Relaxed structures from a DFT study of B on Si's site near the interface of SiO2 on the polar faces of 4H-SiC

They can include metastable forms and reference structures, such as a clean host or a free molecule. Learned potentials proposed many of the starting structures, and made any amorphous part.

A periodic cell (BC91H8O63Si119, charge +1), relaxed in r2SCAN:
282
Lattice="11.0972 0 0 -0.4268 11.089 0 -0.8096 0.6209 25.9901" pbc="T T T"
C 4.071 4.652 0.516
C 4.926 1.64 0.649
C 3.178 7.626 0.626
C 7.956 1.027 0.724
C 0.952 5.257 0.677
C 9.463 5.831 0.678
C 10.84 0.077 0.77
C 1.89 2.372 0.753
C 10.023 3.001 0.756
C 7.03 3.89 0.767
C 6.28 6.924 0.781
C 0.193 8.31 0.787
C 8.214 8.909 0.783
C 5.29 9.826 0.784
C 2.32 10.565 0.752
Si 3.63 2.903 1.244
Si 2.772 5.87 1.186
Si 6.585 2.167 1.349
Si 5.771 5.17 1.319
Si 4.881 8.101 1.35
Si 1.909 8.837 1.346
Si 7.014 10.316 1.285
Si 1.454 0.648 1.383
Si 0.599 3.543 1.381
Si 8.731 4.229 1.394
Si 9.941 9.471 1.4
Si 4.027 11.054 1.369
Si 9.627 1.327 1.494
Si -0.174 6.652 1.458
B 7.553 7.625 1.517
C 2.738 5.851 3.121
C 7.853 7.342 3.093
C 6.588 2.158 3.23
C 3.614 2.904 3.163
C 0.612 3.613 3.247
C 8.733 4.361 3.241
C 5.718 5.116 3.196
C 4.864 8.084 3.222
C 1.897 8.814 3.228
C 7.022 10.326 3.194
C 4.027 11.044 3.243
C 1.462 0.673 3.257
C 9.594 1.392 3.322
C -0.231 6.58 3.277
C 9.994 9.53 3.263
Si 5.303 3.392 3.846
Si 2.335 4.129 3.823
Si 7.427 5.623 3.81
Si 4.441 6.35 3.829
Si 6.575 8.588 3.832
Si 6.16 0.44 3.87
Si 3.177 1.185 3.863
Si 0.203 1.897 3.921
Si 8.289 2.635 3.893
Si 10.44 4.845 3.884
Si 1.493 7.086 3.861
Si 9.546 7.821 3.856
Si 3.596 9.319 3.875
Si 0.612 10.034 3.886
Si 8.716 10.758 3.905
C 5.307 3.388 5.74
C 2.335 4.133 5.728
C 7.44 5.614 5.711
C 4.444 6.351 5.724
C 1.484 7.082 5.744
C 9.567 7.811 5.742
C 6.587 8.57 5.726
C 6.162 0.426 5.755
C 3.177 1.181 5.759
C 0.194 1.905 5.789
C 8.29 2.641 5.764
C 10.437 4.857 5.755
C 3.599 9.313 5.761
C 0.614 10.036 5.773
C 8.717 10.764 5.777
Si 1.475 0.677 6.41
Si 9.572 1.405 6.391
Si 6.579 2.147 6.384
Si 3.607 2.901 6.391
Si 0.633 3.636 6.383
Si 8.72 4.374 6.365
Si 5.728 5.121 6.354
Si 2.754 5.851 6.387
Si -0.229 6.587 6.367
Si 7.858 7.333 6.361
Si 4.877 8.074 6.374
Si 1.9 8.808 6.398
Si 10.001 9.536 6.396
Si 7.009 10.287 6.399
Si 4.029 11.035 6.399
C 8.724 4.37 8.239
C 5.724 5.123 8.236
C -0.221 6.593 8.24
C 7.856 7.341 8.233
C 1.473 0.68 8.293
C 9.571 1.401 8.258
C 6.576 2.137 8.261
C 3.608 2.896 8.285
C 0.638 3.639 8.256
C 2.753 5.852 8.278
C 4.882 8.074 8.264
C 1.901 8.806 8.281
C 10.004 9.542 8.277
C 7.008 10.288 8.285
C 4.029 11.031 8.29
Si 6.988 3.869 8.841
Si 9.156 6.124 8.831
Si 7.869 0.927 8.922
Si 4.877 1.663 8.947
Si 1.904 2.412 8.931
Si 10.032 3.118 8.855
Si 4.03 4.619 8.921
Si 1.046 5.357 8.915
Si 6.16 6.841 8.893
Si 3.183 7.576 8.923
Si 0.191 8.31 8.907
Si 8.291 9.054 8.909
Si 5.303 9.794 8.929
Si 2.326 10.533 8.925
Si -0.67 11.275 8.913
C 10.045 3.106 10.714
C 6.981 3.859 10.691
C 9.157 6.129 10.678
C 7.873 0.932 10.829
C 1.902 2.42 10.834
C 4.034 4.62 10.826
C 1.046 5.354 10.823
C 6.162 6.84 10.788
C 3.188 7.578 10.826
C 0.188 8.305 10.795
C 8.291 9.055 10.801
C 5.305 9.793 10.83
C 2.322 10.534 10.809
C -0.673 11.284 10.803
C 4.875 1.661 10.872
Si 8.727 4.365 11.114
Si 1.467 0.685 11.421
Si 5.767 5.103 11.4
Si -0.263 6.571 11.409
Si 7.877 7.309 11.4
Si 1.892 8.809 11.431
Si 10.009 9.553 11.408
Si 9.582 1.436 11.462
Si 6.601 2.174 11.46
Si 3.596 2.912 11.509
Si 0.598 3.632 11.467
Si 2.76 5.854 11.465
Si 4.897 8.069 11.475
Si 7.016 10.289 11.451
Si 4.018 11.008 11.49
C 8.735 4.349 12.838
C 1.472 0.687 13.276
C 5.811 5.089 13.28
C -0.289 6.544 13.309
C 7.897 7.281 13.296
C 1.874 8.806 13.305
C 10.013 9.569 13.277
C 7.017 10.289 13.339
C 9.58 1.462 13.44
C 6.616 2.186 13.391
C 0.561 3.636 13.421
C 2.779 5.868 13.371
C 4.915 8.063 13.417
C 4.017 10.989 13.411
C 3.579 2.931 13.469
Si 7.632 5.448 13.813
Si 8.351 2.889 13.895
Si 10.191 4.803 13.867
Si 4.55 6.307 13.938
Si 1.417 7.082 13.911
Si 9.592 7.825 13.863
Si 0.615 10.055 13.9
Si 8.726 10.788 13.944
Si 6.166 0.438 13.976
Si 3.16 1.157 13.973
Si 0.221 1.883 14.008
Si 5.344 3.421 13.974
Si 6.659 8.536 13.979
Si 3.553 9.224 14.046
Si 2.243 4.204 14.056
C 8.714 4.416 15.163
H 1.256 7.154 15.358
O 9.536 7.958 15.494
O 0.672 10.223 15.547
O 6.061 0.447 15.593
O 2.958 1.041 15.605
O 5.509 3.629 15.607
O 4.789 6.169 15.568
O 6.986 8.576 15.612
O 8.732 10.533 15.578
O 0.425 1.669 15.67
O 1.993 4.486 15.676
O 3.326 8.948 15.664
Si 8.485 9.021 16.147
Si 1.533 0.558 16.234
H 8.693 4.456 16.249
Si 5.186 4.918 16.535
H 10.396 1.737 17.126
Si 2.4 5.137 17.113
O 2.44 6.753 17.112
Si 3.08 8.248 17.124
Si 6.226 0.748 17.157
O 7.449 1.788 17.339
O 3.881 4.572 17.427
O 6.279 5.282 17.665
O 8.76 8.97 17.715
O 1.659 0.429 17.836
O 4.888 1.448 17.766
O 4.544 8.178 17.796
O 6.089 10.404 17.87
O 10.014 1.521 17.989
O 2.095 9.113 18.078
O 1.506 4.582 18.348
Si 8.604 2.153 18.408
O 8.734 3.775 18.538
Si 5.584 9.066 18.641
O 8.961 6.49 18.714
Si 8.397 7.996 18.948
Si 1.488 10.339 18.945
O 6.785 8.066 19.057
Si 4.565 2.214 19.161
O 2.998 2.59 19.293
Si 5.885 5.044 19.26
O 5.49 3.488 19.428
Si 8.704 5.085 19.492
Si 1.895 3.696 19.66
H 4.835 5.94 19.735
O 0.069 10.041 19.653
O 8.153 1.46 19.807
O 4.861 9.557 19.987
O 7.23 5.237 20.146
O 0.538 3.005 20.223
O 2.512 10.674 20.18
O 4.979 1.169 20.318
O 9.055 8.602 20.285
O 9.8 4.882 20.663
Si 4.067 10.766 20.677
Si -1 9.713 20.814
O 2.458 4.634 20.895
Si 8.673 1.175 21.302
Si -0.513 3.615 21.302
O 9.262 10.996 21.343
O 1.11 6.715 21.741
O 9.529 2.488 21.75
O -0.207 9.044 22.071
Si 1.683 5.254 22.174
O 4.529 10.655 22.234
O 7.368 0.928 22.261
O 0.406 4.262 22.514
Si 0.251 7.663 22.725
Si 5.633 11.489 23.089
O 10.012 6.795 23.158
O 2.558 5.515 23.518
O 5.226 1.522 23.881
O 8.887 4.393 24.047
O 1.182 7.924 24.035
O 4.14 3.701 24.237
O 9.765 1.965 24.309
Si 9.691 5.778 24.338
O 3.995 8.194 24.323
O 6.765 8.163 24.314
O 2.421 10.123 24.34
O 6.164 10.579 24.314
O 0.005 11.189 24.344
O 2.613 1.593 24.367
O 5.107 5.995 24.396
O 8.712 10.302 24.424
Si 3.698 5.177 24.623
Si 4.075 2.2 24.754
Si 2.48 8.567 24.764
Si 5.376 7.519 24.889
Si 7.305 9.611 24.898
Si 1.509 11.316 24.898
Si 9.64 11.571 24.905
Si 8.805 3.06 25.022
O 7.435 2.121 25.315
O -0.052 5.689 25.264
O 8.656 6.618 25.37
H 1.003 3.001 25.647
H 6.248 4.493 25.664
H -0.639 8.877 25.683
H 4.452 10.459 25.683

A periodic cell (BC91H8O63Si119, charge +1), relaxed in HSE06:
282
Lattice="11.0972 0 0 -0.4268 11.089 0 -0.8096 0.6209 25.9901" pbc="T T T"
C 4.071 4.646 0.526
C 3.171 7.619 0.639
C 7.958 1.029 0.734
C 4.929 1.635 0.661
C 0.952 5.25 0.688
C 9.488 5.806 0.68
C 10.839 0.071 0.791
C 1.892 2.364 0.769
C 10.026 2.991 0.776
C 7.031 3.888 0.781
C 6.274 6.923 0.797
C 0.189 8.306 0.802
C 8.204 8.91 0.798
C 5.289 9.823 0.796
C 2.32 10.56 0.77
Si 2.767 5.858 1.197
Si 3.632 2.897 1.255
Si 5.767 5.166 1.329
Si 7.011 10.319 1.299
Si 1.454 0.643 1.4
Si 6.586 2.164 1.364
Si 0.604 3.536 1.397
Si 8.733 4.212 1.41
Si 4.875 8.098 1.361
Si 1.906 8.831 1.36
Si 9.936 9.465 1.414
Si 4.027 11.05 1.382
Si 9.628 1.32 1.512
Si -0.161 6.645 1.472
B 7.536 7.634 1.531
C 2.736 5.845 3.129
C 7.85 7.338 3.096
C 6.587 2.154 3.241
C 3.614 2.899 3.171
C 5.715 5.111 3.204
C 4.859 8.08 3.23
C 1.895 8.808 3.239
C 7.019 10.323 3.204
C 1.461 0.667 3.27
C 9.593 1.386 3.338
C 0.612 3.607 3.259
C 8.732 4.356 3.252
C -0.233 6.574 3.288
C 9.991 9.525 3.274
C 4.025 11.04 3.253
Si 2.336 4.124 3.831
Si 7.424 5.62 3.813
Si 4.439 6.345 3.834
Si 6.572 8.585 3.837
Si 6.158 0.436 3.878
Si 3.176 1.181 3.871
Si 0.202 1.891 3.93
Si 8.288 2.63 3.902
Si 5.302 3.388 3.854
Si 10.44 4.839 3.891
Si 1.493 7.08 3.868
Si 9.543 7.815 3.86
Si 3.594 9.315 3.883
Si 0.609 10.028 3.894
Si 8.713 10.752 3.914
C 5.306 3.383 5.744
C 2.335 4.127 5.731
C 7.439 5.608 5.712
C 4.442 6.346 5.726
C 1.484 7.076 5.748
C 9.565 7.804 5.744
C 6.585 8.564 5.727
C 6.161 0.42 5.759
C 3.176 1.175 5.764
C 0.193 1.899 5.795
C 8.289 2.635 5.77
C 10.437 4.851 5.759
C 3.598 9.308 5.765
C 0.613 10.03 5.778
C 8.714 10.757 5.782
Si 1.474 0.67 6.411
Si 9.571 1.398 6.392
Si 6.577 2.14 6.385
Si 3.606 2.895 6.393
Si 0.633 3.63 6.383
Si 8.718 4.369 6.364
Si 5.726 5.116 6.353
Si 2.754 5.845 6.388
Si -0.23 6.581 6.365
Si 7.856 7.328 6.36
Si 4.875 8.069 6.373
Si 1.899 8.802 6.399
Si 9.999 9.529 6.397
Si 7.007 10.28 6.4
Si 4.028 11.03 6.401
C 8.723 4.363 8.237
C 5.723 5.117 8.232
C -0.22 6.586 8.236
C 7.855 7.336 8.228
C 1.472 0.673 8.292
C 9.569 1.394 8.255
C 6.574 2.129 8.258
C 3.607 2.889 8.283
C 0.638 3.632 8.253
C 2.753 5.845 8.276
C 4.881 8.068 8.261
C 1.9 8.8 8.279
C 10.003 9.535 8.275
C 7.006 10.281 8.284
C 4.028 11.025 8.288
Si 10.033 3.11 8.847
Si 6.986 3.862 8.833
Si 9.156 6.119 8.821
Si 7.867 0.921 8.918
Si 4.876 1.656 8.944
Si 1.903 2.405 8.927
Si 4.029 4.612 8.916
Si 1.045 5.35 8.91
Si 6.158 6.835 8.887
Si 3.183 7.569 8.918
Si 0.191 8.303 8.901
Si 8.289 9.048 8.903
Si 5.302 9.787 8.925
Si 2.325 10.526 8.92
Si -0.671 11.268 8.908
C 10.047 3.096 10.703
C 6.978 3.851 10.678
C 9.157 6.124 10.665
C 7.872 0.925 10.821
C 1.902 2.413 10.826
C 4.034 4.612 10.817
C 1.046 5.346 10.813
C 6.161 6.833 10.778
C 3.188 7.57 10.817
C 0.188 8.297 10.786
C 8.29 9.047 10.791
C 5.304 9.786 10.823
C 2.322 10.527 10.802
C -0.674 11.276 10.794
C 4.874 1.653 10.866
Si 8.727 4.357 11.089
Si 1.466 0.678 11.408
Si 6.601 2.167 11.449
Si 5.767 5.096 11.386
Si -0.263 6.563 11.395
Si 7.877 7.301 11.385
Si 1.892 8.801 11.418
Si 10.008 9.545 11.394
Si 7.015 10.282 11.439
Si 9.582 1.428 11.453
Si 3.596 2.905 11.5
Si 0.598 3.625 11.456
Si 2.76 5.846 11.452
Si 4.896 8.062 11.464
Si 4.017 11.001 11.482
C 8.735 4.34 12.81
C 1.471 0.68 13.261
C 5.814 5.083 13.262
C -0.289 6.532 13.291
C 7.897 7.27 13.276
C 1.874 8.797 13.29
C 10.013 9.559 13.259
C 7.016 10.281 13.324
C 9.578 1.454 13.425
C 6.617 2.18 13.376
C 0.559 3.627 13.406
C 2.78 5.859 13.354
C 4.916 8.056 13.402
C 4.016 10.981 13.402
C 3.578 2.924 13.457
Si 10.189 4.793 13.841
Si 7.634 5.437 13.787
Si 9.592 7.814 13.84
Si 8.352 2.883 13.869
Si 4.552 6.298 13.918
Si 1.417 7.072 13.891
Si 0.614 10.047 13.881
Si 8.726 10.776 13.926
Si 6.167 0.432 13.964
Si 3.157 1.15 13.958
Si 0.22 1.874 13.992
Si 5.345 3.416 13.956
Si 2.242 4.198 14.04
Si 6.661 8.527 13.957
Si 3.552 9.215 14.033
C 8.715 4.407 15.127
H 1.257 7.14 15.339
O 4.792 6.16 15.546
O 9.538 7.943 15.469
O 0.669 10.215 15.524
O 6.071 0.453 15.581
O 2.949 1.033 15.587
O 5.511 3.628 15.585
O 6.992 8.561 15.585
O 3.324 8.936 15.649
O 8.734 10.512 15.555
O 0.42 1.656 15.651
O 1.989 4.484 15.657
Si 8.487 9.002 16.12
Si 1.527 0.545 16.213
H 8.697 4.448 16.212
Si 5.184 4.912 16.513
Si 6.222 0.745 17.147
H 10.392 1.748 17.11
Si 2.399 5.135 17.091
O 2.438 6.749 17.088
Si 3.074 8.244 17.109
O 7.451 1.769 17.346
O 3.878 4.57 17.401
O 6.269 5.272 17.649
O 4.889 1.454 17.75
O 8.754 8.943 17.687
O 4.529 8.184 17.796
O 1.227 11.495 17.814
O 6.067 10.4 17.858
O 10.018 1.54 17.975
O 2.079 9.096 18.062
O 1.514 4.589 18.334
Si 8.607 2.152 18.404
O 8.719 3.774 18.527
Si 5.577 9.065 18.635
O 8.952 6.481 18.721
Si 8.39 7.989 18.932
Si 1.485 10.325 18.93
O 6.781 8.07 19.043
Si 4.556 2.212 19.144
Si 5.871 5.037 19.242
O 2.992 2.592 19.277
O 5.476 3.486 19.418
Si 8.688 5.074 19.49
Si 1.897 3.704 19.646
H 4.823 5.937 19.714
O 0.076 10.034 19.657
O 8.176 1.464 19.809
O 4.871 9.555 19.99
O 7.212 5.229 20.133
O 0.539 3.018 20.206
O 2.519 10.659 20.156
O 4.967 1.165 20.296
O 9.052 8.604 20.26
O 9.774 4.856 20.665
Si 4.067 10.764 20.665
Si -1 9.699 20.806
O 2.461 4.634 20.884
Si 8.685 1.164 21.302
Si -0.51 3.606 21.294
O 9.26 10.977 21.34
O 9.558 2.463 21.756
O 1.118 6.704 21.75
O -0.22 9.016 22.062
Si 1.692 5.242 22.169
O 4.531 10.67 22.221
O 7.372 0.927 22.253
O 0.413 4.254 22.498
Si 0.256 7.649 22.73
Si 5.637 11.491 23.082
O 10.025 6.775 23.176
O 2.566 5.489 23.516
O 5.232 1.518 23.886
O 1.186 7.921 24.035
O 8.897 4.379 24.072
O 9.755 1.952 24.331
O 4.15 3.694 24.257
O 3.989 8.19 24.343
O 6.758 8.161 24.339
O 6.169 10.576 24.302
O 2.621 1.584 24.385
Si 9.708 5.757 24.352
O 5.102 5.995 24.415
O 2.413 10.117 24.36
O 0.005 11.193 24.367
O 8.712 10.294 24.456
Si 3.698 5.168 24.633
Si 4.084 2.192 24.765
Si 2.474 8.563 24.778
Si 5.369 7.518 24.907
Si 7.297 9.611 24.911
Si 1.509 11.314 24.918
Si 9.639 11.564 24.93
Si 8.806 3.048 25.048
O 7.436 2.119 25.349
O -0.046 5.675 25.285
O 8.669 6.595 25.39
H 1.006 2.989 25.665
H 6.247 4.49 25.679
H -0.642 8.875 25.7
H 4.455 10.455 25.694

A periodic cell (BC91H8O63Si119, net moment 1 μB), relaxed in HSE06:
282
Lattice="11.0972 0 0 -0.4268 11.089 0 -0.8096 0.6209 25.9901" pbc="T T T"
C 4.083 4.647 0.527
C 3.177 7.619 0.647
C 7.962 1.03 0.741
C 4.93 1.63 0.663
C 0.986 5.285 0.728
C 9.32 5.927 0.744
C 10.837 0.078 0.796
C 1.89 2.371 0.773
C 10.021 3.017 0.797
C 7.028 3.879 0.791
C 6.275 6.916 0.791
C 0.184 8.288 0.814
C 8.212 8.91 0.793
C 5.294 9.82 0.801
C 2.316 10.556 0.774
Si 3.633 2.9 1.25
Si 2.764 5.849 1.186
Si 5.774 5.16 1.321
Si 7.023 10.311 1.295
Si 1.451 0.648 1.397
Si 6.591 2.165 1.364
Si 0.607 3.566 1.395
Si 8.729 4.278 1.396
Si -0.203 6.595 1.446
Si 4.886 8.089 1.356
Si 1.897 8.818 1.357
Si 9.943 9.457 1.405
Si 4.027 11.044 1.379
Si 9.631 1.34 1.513
B 7.601 7.57 1.501
C 2.742 5.843 3.133
C 7.847 7.341 3.111
C 6.587 2.152 3.245
C 3.616 2.899 3.172
C 5.718 5.112 3.206
C 4.863 8.078 3.232
C 1.896 8.806 3.241
C 7.022 10.321 3.206
C 1.462 0.666 3.272
C 9.594 1.387 3.344
C 0.614 3.607 3.268
C 8.73 4.359 3.258
C -0.235 6.572 3.289
C 9.992 9.523 3.274
C 4.026 11.038 3.254
Si 5.305 3.39 3.848
Si 2.336 4.126 3.827
Si 7.43 5.622 3.812
Si 4.44 6.344 3.829
Si 6.581 8.576 3.83
Si 6.162 0.433 3.872
Si 3.178 1.18 3.865
Si 0.204 1.894 3.927
Si 8.29 2.636 3.894
Si 10.437 4.843 3.887
Si 1.486 7.074 3.856
Si 9.545 7.806 3.853
Si 3.596 9.31 3.875
Si 0.609 10.024 3.887
Si 8.716 10.751 3.907
C 5.308 3.382 5.745
C 2.338 4.126 5.734
C 7.439 5.608 5.718
C 4.445 6.345 5.728
C 1.485 7.074 5.747
C 9.567 7.804 5.747
C 6.585 8.565 5.729
C 6.162 0.418 5.76
C 3.177 1.174 5.764
C 0.195 1.897 5.798
C 8.29 2.635 5.771
C 10.437 4.849 5.764
C 3.599 9.306 5.765
C 0.614 10.029 5.778
C 8.716 10.756 5.783
Si 5.728 5.116 6.349
Si 1.475 0.668 6.405
Si 9.572 1.397 6.385
Si 6.579 2.139 6.378
Si 3.608 2.894 6.388
Si 0.634 3.63 6.378
Si 8.719 4.368 6.36
Si 2.755 5.845 6.381
Si -0.228 6.58 6.359
Si 7.857 7.328 6.355
Si 4.878 8.068 6.368
Si 1.9 8.799 6.391
Si 10 9.527 6.39
Si 7.008 10.278 6.394
Si 4.03 11.028 6.394
C 8.725 4.361 8.24
C 5.724 5.115 8.234
C -0.219 6.585 8.237
C 7.856 7.335 8.23
C 1.474 0.672 8.292
C 9.571 1.393 8.255
C 6.576 2.128 8.258
C 3.609 2.887 8.284
C 0.64 3.631 8.254
C 2.754 5.844 8.277
C 4.882 8.066 8.262
C 1.902 8.798 8.279
C 10.005 9.534 8.275
C 7.008 10.28 8.284
C 4.029 11.023 8.288
Si 10.035 3.108 8.843
Si 6.987 3.861 8.829
Si 9.157 6.117 8.818
Si 7.869 0.919 8.913
Si 4.878 1.654 8.939
Si 1.905 2.404 8.922
Si 4.031 4.611 8.912
Si 1.047 5.349 8.905
Si 6.16 6.833 8.883
Si 3.184 7.568 8.913
Si 0.192 8.302 8.896
Si 8.291 9.047 8.898
Si 5.303 9.786 8.92
Si 2.327 10.524 8.915
Si -0.67 11.266 8.903
C 10.049 3.094 10.703
C 6.98 3.849 10.679
C 9.159 6.122 10.665
C 7.874 0.923 10.821
C 1.904 2.411 10.826
C 4.035 4.61 10.817
C 1.048 5.343 10.813
C 6.162 6.831 10.778
C 3.19 7.569 10.817
C 0.19 8.295 10.786
C 8.292 9.046 10.792
C 5.306 9.785 10.823
C 2.324 10.525 10.802
C -0.672 11.275 10.794
C 4.876 1.651 10.865
Si 8.729 4.356 11.085
Si 1.468 0.676 11.404
Si 9.584 1.426 11.449
Si 6.602 2.166 11.446
Si 5.769 5.094 11.382
Si 2.761 5.844 11.448
Si -0.261 6.561 11.391
Si 7.879 7.299 11.381
Si 1.894 8.799 11.415
Si 10.01 9.543 11.39
Si 7.017 10.28 11.436
Si 3.598 2.903 11.496
Si 0.6 3.622 11.453
Si 4.898 8.061 11.46
Si 4.019 10.999 11.479
C 8.737 4.337 12.808
C 1.473 0.677 13.261
C 5.816 5.08 13.261
C -0.287 6.53 13.29
C 7.899 7.267 13.275
C 1.876 8.795 13.289
C 10.015 9.557 13.258
C 7.018 10.279 13.324
C 9.58 1.452 13.425
C 6.619 2.178 13.375
C 0.561 3.625 13.406
C 2.782 5.858 13.352
C 4.918 8.054 13.4
C 4.018 10.98 13.402
C 3.58 2.922 13.457
Si 10.191 4.791 13.838
Si 7.636 5.435 13.784
Si 9.594 7.812 13.837
Si 8.354 2.881 13.867
Si 4.554 6.296 13.915
Si 1.419 7.07 13.889
Si 0.616 10.045 13.879
Si 8.727 10.773 13.924
Si 6.169 0.43 13.963
Si 3.159 1.147 13.958
Si 0.222 1.871 13.991
Si 5.347 3.414 13.954
Si 2.244 4.196 14.038
Si 6.663 8.524 13.954
Si 3.554 9.213 14.031
C 8.717 4.406 15.125
H 1.26 7.137 15.336
O 4.795 6.159 15.543
O 9.54 7.939 15.466
O 0.67 10.212 15.524
O 6.073 0.452 15.581
O 2.95 1.029 15.587
O 5.513 3.627 15.584
O 6.993 8.557 15.584
O 3.327 8.935 15.649
O 8.735 10.507 15.554
O 0.424 1.652 15.651
O 1.992 4.484 15.655
Si 8.489 8.996 16.118
Si 1.528 0.541 16.215
H 8.699 4.445 16.21
Si 5.187 4.912 16.511
Si 6.223 0.743 17.147
H 10.39 1.749 17.099
Si 2.402 5.134 17.09
O 2.442 6.748 17.084
Si 3.078 8.243 17.11
O 7.45 1.768 17.347
O 3.881 4.57 17.397
O 6.273 5.271 17.646
O 4.887 1.448 17.749
O 8.756 8.934 17.685
O 4.533 8.184 17.796
O 1.228 11.488 17.815
O 6.07 10.397 17.855
O 10.017 1.533 17.962
O 2.084 9.094 18.063
O 1.516 4.589 18.329
Si 8.609 2.147 18.405
O 8.722 3.769 18.525
Si 5.58 9.064 18.637
O 8.954 6.473 18.719
Si 8.395 7.982 18.933
Si 1.488 10.319 18.937
O 6.784 8.066 19.04
Si 4.556 2.209 19.144
Si 5.878 5.032 19.24
O 2.994 2.599 19.274
O 5.483 3.48 19.406
Si 8.697 5.066 19.495
Si 1.896 3.709 19.65
H 4.829 5.931 19.711
O 0.081 10.024 19.664
O 8.183 1.453 19.805
O 4.875 9.556 19.989
O 7.218 5.223 20.13
O 0.538 3.013 20.192
O 2.526 10.656 20.157
O 4.967 1.164 20.294
O 9.058 8.596 20.257
O 9.784 4.846 20.663
Si 4.074 10.763 20.676
Si -0.994 9.684 20.82
O 2.458 4.646 20.877
Si 8.688 1.155 21.304
Si -0.501 3.596 21.3
O 9.262 10.967 21.332
O 9.564 2.452 21.748
O 1.09 6.689 21.765
O -0.221 8.999 22.07
O 7.371 0.923 22.241
Si 1.688 5.237 22.18
O 4.543 10.669 22.225
O 0.436 4.218 22.492
Si 0.231 7.627 22.763
Si 5.643 11.501 23.095
O 10.005 6.776 23.212
O 2.573 5.49 23.513
O 5.227 1.538 23.865
O 1.183 7.911 24.046
O 8.875 4.418 24.108
O 9.75 1.98 24.342
O 4.141 3.695 24.255
O 3.976 8.183 24.344
O 6.714 8.208 24.301
O 6.178 10.617 24.326
O 2.626 1.577 24.385
O 5.103 5.997 24.397
O 2.396 10.112 24.359
O 8.708 10.32 24.443
O -0.002 11.218 24.367
Si 9.63 5.833 24.455
Si 3.703 5.172 24.638
Si 4.083 2.194 24.769
Si 2.467 8.559 24.791
Si 5.366 7.519 24.903
Si 7.3 9.62 24.912
Si 1.503 11.313 24.923
Si 9.631 11.588 24.934
Si 8.806 3.086 25.067
O -0.079 5.673 25.309
O 7.44 2.132 25.357
O 8.567 6.685 25.371
H 1 2.999 25.669
H 6.248 4.489 25.688
H -0.651 8.866 25.71
H 4.459 10.45 25.699
